compound; symmetry; case; method; remark; result
amorphous SiO2 between Ru(0001) electrodes with 1.1 more O per nm²; -; "Ru atom (bonded to 1 Si at 2.34 Å and 9 Ru at 2.54 to 2.74 Å; in the electrode's outer plane) in a stack"; r2SCAN ΔSCF; "atoms' shifts narrowly missed their lab check; one small model of the interface"; "difference of the Ru 3d binding energy from that of gaseous RuO4 (the solid's counted from the Fermi level, and the gas's from the vacuum level) -15.48 eV; core-level Ru 3d binding-energy shift (relative to the mean line inside the electrode) -0.36 eV"
Cu2O(100) with a bridging OH density of 5.6 nm⁻², as a model of the native oxide on Cu; -; "bis(ethylcyclopentadienyl)ruthenium adsorbed on a full inhibitor layer of bis(dimethylamino)dimethylsilane (bound by SiMe2(NMe2)2 + H* → SiC4H12N* + C2H7N; 1.4 per nm²), 1.43 nm² cell"; HSE06-D3(BJ)//r2SCAN+rVV10; not checked against measurements; molecular adsorption energy (negative if bound) -0.93 eV
amorphous HfO2 with 6.7 OH per nm²; -; "bis(ethylcyclopentadienyl)ruthenium adsorbed on a full inhibitor layer of acetylacetone (enol) (bound by Hacac + OH* → C5H7O2* + H2O; 3.3 per nm²), less one molecule per cell,, 1.19 nm² cell"; transition-state theory on r2SCAN+rVV10; "not checked against measurements; crowded by its periodic images; one patch of a glass that a learned potential made; with estimated vibrations"; "Arrhenius activation energy of molecular desorption (250 °C) 0.69 eV; log10 of the prefactor of molecular desorption in s⁻¹ (250 °C) 18.2; log10 of the rate constant of molecular desorption in s⁻¹ (150 °C) 10.0; log10 of the rate constant of molecular desorption in s⁻¹ (250 °C) 11.6; log10 of the rate constant of molecular desorption in s⁻¹ (350 °C) 12.7"
interstitial N at the coincidence interface of tetragonal MoSi2(110) with bcc Ta(110); -; one solute atom per 1.06 nm², matched at 3:7 surface cells, rotated by 24.7°, Ta strained by 1.4% and -3.1%; PBEsol; "the same calculation in r2SCAN missed its lab check; an idealized interface, with no sites tried inside the Ta; the conductor would break within itself first"; Rice-Wang change in the work of separation per solute atom (negative if embrittling) (solute on the Ta fracture surface) -0.83 eV
amorphous InGaZnO4 with a low mass density of 5.24 g cm⁻³; -; "O atom (bonded to 1 In and 2 Ga; 3.02 Å from the defect) at interstitial H (charge -1; as H on metal; nearest metals In at 1.8 Å, In at 1.9 Å, Zn at 2.6 Å, Ga at 2.8 Å and In at 3.4 Å)"; r2SCAN; "not checked against measurements; a learned potential made the glass; usually not the lowest form at this charge; includes a lasting rearrangement of the glass; without the cell's charged background, about 0.2 eV higher per unit of positive charge; with the core hole its sign may differ"; "initial-state O 1s binding-energy shift (relative to its element's mean in the defect-free film) 0.09 eV; initial-state O 1s binding-energy shift (relative to the same atom without the defect) -0.08 eV"
PdSi; Pnma; 0.2 at.% excess Pd; RPBE + dilute-defect thermodynamics; "the same calculation in r2SCAN missed its lab check on diffusion in compounds; a lower path may exist"; "effective activation energy at 300 °C of diffusion by the Si antisite-vacancy pair, formation plus migration (along b) 5.23 eV; effective activation energy at 300 °C of diffusion by the divacancy, formation plus migration (along b) 2.11 eV"
alpha-Al2O3; R-3c; C replacing O adjacent to N replacing O, charge +3, atom: Al with 4 O at 1.74 to 1.96 Å, 1 N at 1.99 Å and 1 C at 2.22 Å, 2.0 Å from the defect; HSE06 ΔSCF on r2SCAN geometries; such values missed their lab check, which had only other elements; core-level Al 2p binding-energy shift (relative to the perfect crystal) 1.55 eV
MoSi2; I4/mmm; free-standing 1.95 nm thick (001) film, 15 atomic layers, both faces Si-terminated and cut 1.29 Å above the next Mo layer; RPBE on rescaled r2SCAN geometries; this method missed its lab check on elements' work functions; work function 4.42 eV
diamond cubic Si; Fd-3m; substitutional Zn, charge 0, spin 1, about C3v symmetry, nucleus: Si with 4 Si at 2.34 to 2.36 Å, 3.81 Å from the atom with the most spin, mean of 3 alike; HSE06; "the ground state is unsure; sensitive to the k-mesh; the isotropic part lacks core polarization"; "principal ²⁹Si hyperfine value (smallest in size) -0.72 MHz; principal ²⁹Si hyperfine value (middle in size) -0.87 MHz; principal ²⁹Si hyperfine value (largest in size) -4.51 MHz"
α-cristobalite SiO2(101) with 4.9 single silanols per nm²; -; reaction O-H* + HfBr4 → O-HfBr3* + HBr (first ligand exchange), 1.63 nm² cell; transition-state theory on ωB97M-V//r2SCAN+rVV10; "r2SCAN+rVV10 missed its lab check on barriers; a lower path may exist"; "log10 of the rate of crossing the barrier in s⁻¹ (from the gas at 1 Torr, per free site, 200 °C) 3.8; log10 of the rate of crossing the barrier in s⁻¹ (from the gas at 1 Torr, per free site, 300 °C) 3.0; log10 of the rate of crossing the barrier in s⁻¹ (from the gas at 1 Torr, per free site, 400 °C) 2.5; log10 of the rate constant of crossing the barrier in s⁻¹ (from the adsorbed state, 100 °C) 3.1; log10 of the rate constant of crossing the barrier in s⁻¹ (from the adsorbed state, 200 °C) 5.1; log10 of the rate constant of crossing the barrier in s⁻¹ (from the adsorbed state, 300 °C) 6.4"
bond scission of adsorbed SiFN(CH3)2 that gives N(CH3)2* and SiF* on the Si-terminated (10-12) surface of TaSi2; -; -; optB88-vdW//rev-vdW-DF2; the same calculation in rev-vdW-DF2 missed its lab check; activation barrier from the adsorbed reactant 0.37 eV
AlH2(CH3)* → AlH(CH3)* + H* on Al/Ni-terminated NiAl(110); -; -; RPBE//rev-vdW-DF2; the top lies below the separated reactants or products; "activation barrier from the adsorbed reactant -0.01 eV; energy of the transition state relative to the gas-phase reactant -1.60 eV"
RP-structured Ca4Zr3O10; -; stress-free, space group P21/c, the ideal Ruddlesden-Popper cell's axes a ≤ b, single domain at 0 K and fixed strain; r2SCAN+rVV10 with PBEsol's Born charges and ε∞; the Ruddlesden-Popper cell can't hold tilts that may lower it; "lowest principal static permittivity 21.9; middle principal static permittivity 26.3; highest principal static permittivity 27.1"
isolated Rh atom on defective free-standing ML 1T-TiS2 (one V_S, upper S sublayer); -; at the transition state for passing through; r2SCAN+rVV10; -; "height above the sheet's mid-plane -0.04 Å; Bader charge of Rh -0.22 e; shortest Rh-Ti distance 2.36 Å; shortest Rh-S distance 2.42 Å; deformation energy of the sheet 0.67 eV"
Si32P4O74 model of phosphosilicate glass with one phosphorus atom per eight silicon atoms; -; one triplet O2 molecule, at one cell's bottleneck, centred 2.11 Å from the nearest atom of the undisturbed glass, closest contact O to O 2.49 Å, at the transition state; r2SCAN+rVV10; "the glass is a bond-switching model; the search can miss sites where the gas takes an electron or reacts"; "Bader charge of the molecule -0.03 e; share of the free molecule's spin that stays on it 0.99; bond length in the molecule 1.224 Å; largest displacement of an atom of the glass 0.49 Å; strain energy of the glass 0.32 eV"
the reaction W(cyclo[CCHCHCHCH])(Cp)* → W(Cp)* + cyclo[CCHCHCHCH]* on W(110); -; -; harmonic transition-state theory on rev-vdW-DF2; this method missed its lab check on barriers; "log10 of the forward rate constant in s⁻¹ (200 °C) 3.0; log10 of the forward rate constant in s⁻¹ (300 °C) 4.7; log10 of the forward rate constant in s⁻¹ (400 °C) 6.0; log10 of the backward rate constant in s⁻¹ (300 °C, per site at unit coverages) 9.6"
the gas-phase dissociative electron attachment e⁻ + SiH3(Me-amd) → SiH3⁻ + Me-amd; -; Me-amd: N,N'-dimethylacetamidinato; r2SCAN-D4//ωB97X-D3(BJ); not checked against measurements; thermochemical threshold energy at 0 K 2.28 eV
M-phase (P21/c) ZrO2 (-111) film with 6 layers of metal ions and vacuum on both sides; -; bare, doped with 1 Sr for Zr and 1 O vacancy per 44 Å² cell, dopants in the middle layers; r2SCAN+rVV10; "not checked against measurements; the k-mesh can miss a band edge"; "ionisation energy (face with the higher vacuum level) 6.86 eV; ionisation energy (face with the lower vacuum level) 6.82 eV; electron affinity (face with the higher vacuum level) 3.19 eV; electron affinity (face with the lower vacuum level) 3.16 eV; calculated band gap (counting any surface states) 3.66 eV"
amorphous indium gallium zinc oxide with an atomic ratio of In:Ga:Zn = 4:2:3; -; "O atom (bonded to 2 Ga and 1 Zn; 3.81 Å from the defect) at interstitial H (charge -1; as a hydroxyl; nearest metals Ga at 2.2 Å, Zn at 2.2 Å, Ga at 2.5 Å, Zn at 2.6 Å and In at 3.1 Å)"; r2SCAN; "not checked against measurements; a learned potential made the glass; metals trap two of the electrons, and in HSE06 such forms are almost never as stable as charge +1; includes a lasting rearrangement of the glass; without the cell's charged background, about 0.2 eV higher per unit of positive charge; with the core hole its sign may differ"; "initial-state O 1s binding-energy shift (relative to its element's mean in the defect-free film) -0.25 eV; initial-state O 1s binding-energy shift (relative to the same atom without the defect) -0.66 eV"
gaseous Al(OiPr)2⁻; -; singlet, anion of: diisopropoxoaluminium; ωB97X-D3(BJ); -; "Hirshfeld charge on the Al atom -0.10 e; least positive Hirshfeld charge on one isopropoxo ligand -0.45 e; most positive Hirshfeld charge on one isopropoxo ligand -0.44 e"
Mo; Im-3m; N interstitial migration, at the highest saddle for diffusion in three dimensions, N next to 4 Mo; r2SCAN; -; "Bader charge of N -1.41 e; Bader volume of N 8.5 Å³"
gaseous In(SiH3); -; name: (silyl)indium; ωB97M-V//ωB97X-D3(BJ); not checked against measurements; "vertical ionization energy 7.46 eV; adiabatic ionization energy 7.17 eV; vertical electron affinity 0.64 eV; adiabatic electron affinity 0.71 eV; anion vertical detachment energy 0.74 eV"
pristine copper (111) substrate; -; "C atom (bonded to 3 H and Al; one of 2 alike) of intact adsorbed AlMe2F, coverage 1.14 per nm²"; PBEsol ΔSCF on r2SCAN+rVV10 geometries; its lab check passed, but had no case like this; core-level C 1s binding energy (from the Fermi level, calibrated to one measured line) 282.84 eV
Si0.5Ge0.5(100)-(2×1), with one H on each dimer atom, then modified (added HCl: 2.4 per nm²); -; recoil ejection of GeH2 from the surface, kick along the outward normal to the group GeH2 as a whole, which has 2 Ge-Ge bonds to the surface and whose Ge lies 3.11 Å below the highest atom, 1.22 nm² cell at 0 K, one trajectory after a recoil of 5.174 eV; r2SCAN molecular dynamics; -; "gain in potential energy (at 248.9 fs) 3.53 eV; gain in potential energy (at 304.2 fs) 4.08 eV; gain in potential energy (at 359.31 fs) 3.92 eV"